Calculated properties

According to r²SCAN, BaPd2P2 [P4/mmm] has a shear modulus of 33.0 GPa, a Young's modulus of 85.0 GPa, a Poisson ratio of 0.29, a density of 6.53 g/cm³, a hydrostatic bulk modulus of 65.0 GPa and a universal anisotropy index of 0.79.